compound, system, theory, remark, result
amorphous HfO2 surface at a coverage of 6.7 OH per nm², "C atom (bonded to 2 H, C and Ga; one of 3 alike) of intact adsorbed GaEt3, adsorption density 0.84 nm⁻²", r2SCAN ΔSCF on r2SCAN+rVV10 geometries, "its lab check passed, but had no case like this; one small patch, and a learned potential made the glass", "core-level C 1s binding energy (from the vacuum level of the adsorbate-free surface, calibrated to one measured line) 287.47 eV"
clean AlN(10-10), "C atom (bonded to 3 H and N; one of 2 alike) of intact adsorbed HNMe2, adsorption density 1.08 nm⁻²", r2SCAN ΔSCF on r2SCAN+rVV10 geometries, "its lab check passed, but had no case like this", "core-level C 1s binding energy (from the vacuum level of the adsorbate-free surface, calibrated to one measured line) 291.48 eV"
clean C54-TiSi2(001), "C atom (bonded to H, 2 C and Mg, and to Ti of the surface) of intact adsorbed MgCp2, adsorption density 0.64 nm⁻²", RPBE ΔSCF on r2SCAN+rVV10 geometries, "its lab check passed, but had no case like this; the thin slab distorts; the surface is metastable, as it has a lower form; partly dissociated, with a bond stretched by over 18%", "core-level C 1s binding energy (from the Fermi level, calibrated to one measured line) 284.41 eV"
H:Si0.5Ge0.5(100)-(2×1) with both atoms of every dimer singly H-terminated, "C atom (in C2H5; bonded to 3 H and C) of reacted ZnEt2 (split into C2H5Zn (on Ge) and C2H5 (on Si)), adsorption density 0.82 nm⁻²", PBEsol ΔSCF on r2SCAN+rVV10 geometries, "its lab check passed, but had no case like this; one random arrangement of the alloy; other products may be lower", "core-level C 1s binding energy (from the vacuum level of the adsorbate-free surface, calibrated to one measured line) 289.69 eV"
amorphous Al2O3 surface at a coverage of 7.2 F atoms per nm², "C atom (bonded to 3 H and C) of intact adsorbed EtSH, adsorption density 0.90 nm⁻²", HSE06 ΔSCF on r2SCAN+rVV10 geometries, "its lab check passed, but had no case like this; one small patch, and a learned potential made the glass; the surface is metastable, as it has a lower form; a bond of the surface opens", "core-level C 1s binding energy (from the vacuum level of the adsorbate-free surface, calibrated to one measured line) 291.29 eV"
bare (0001)-oriented cobalt surface, "C atom (in C7H10Pt; bonded to 3 H and Pt) of reacted Pt(MeCp)Me3 (split into C7H10Pt (on Co) and 2 × CH3 (on Co)), adsorption density 1.19 nm⁻²", RPBE ΔSCF on r2SCAN+rVV10 geometries, "its lab check passed, but had no case like this; other products may be lower", "core-level C 1s binding energy (from the Fermi level, calibrated to one measured line) 283.29 eV"
bare Mo(110), "C atom (bonded to O and Mo, and to 3 Mo of the surface; C-O 1.36 Å, C-Mo 2.51 Å, C-surface Mo 2.02 to 2.28 Å; one of 2 alike) of intact adsorbed Mo(CO)6, coverage 0.89 per nm²", r2SCAN ΔSCF on r2SCAN+rVV10 geometries, "its lab check passed, but had no case like this; partly dissociated, with a bond stretched by over 18%", "core-level C 1s binding energy (from the Fermi level, calibrated to one measured line) 284.23 eV"
bare Ir(111), "C atom (in C4MoO4; bonded to O and Mo, and to Ir of the surface) of reacted Mo(CO)6 (split into C4MoO4 (on Ir) and 2 × CO (on Ir)), coverage 0.98 per nm²", RPBE ΔSCF on r2SCAN+rVV10 geometries, "its lab check passed, but had no case like this; other products may be lower", "core-level C 1s binding energy (from the Fermi level, calibrated to one measured line) 285.30 eV"
bare (0001)-oriented ruthenium surface, "C atom (bonded to H and 2 C, and to 3 Ru of the surface; one of 2 alike) of intact adsorbed MgCp2, adsorption density 0.99 nm⁻²", r2SCAN ΔSCF on r2SCAN+rVV10 geometries, "its lab check passed, but had no case like this; partly dissociated, with a bond stretched by over 18%", "core-level C 1s binding energy (from the Fermi level, calibrated to one measured line) 284.93 eV"
bare (111)-oriented rhodium surface, "C atom (in C2H6Al; bonded to 3 H and Al, and to Rh of the surface) of reacted AlHMe2 (split into C2H6Al (on Rh) and H (on Rh)), adsorption density 1.01 nm⁻²", RPBE ΔSCF on r2SCAN+rVV10 geometries, "its lab check passed, but had no case like this; other products may be lower", "core-level C 1s binding energy (from the Fermi level, calibrated to one measured line) 283.51 eV"
Si(100)-(2×1) with the dangling bond of every dimer atom saturated by one H, "C atom (in C8H11O2Si; bonded to 3 H and O; one of 2 alike) of the adsorbed product of the step Si-H* + SiPh(OMe)3 → Si-SiPh(OMe)2* + MeOH, adsorption density 0.85 nm⁻²", PBEsol ΔSCF on r2SCAN+rVV10 geometries, "its lab check passed, but had no case like this; the product may have lower forms", "core-level C 1s binding energy (from the vacuum level of the adsorbate-free surface, calibrated to one measured line) 291.08 eV"
"gaseous bis(N,N'-diisopropylacetamidinato)magnesium (Mg(iPr-amd)2)", "C atom (bonded to 3 H and C; C-C 1.52 Å; one of 8 alike), in the isolated-molecule limit", PBEsol ΔSCF on r2SCAN+rVV10 geometries, "its lab check passed, but lacked some of these elements", "core-level C 1s binding energy (from the vacuum level, calibrated to one measured line) 289.99 eV; core-level C 1s binding-energy shift (relative to C bonded to 4 H in gaseous CH4) -0.85 eV"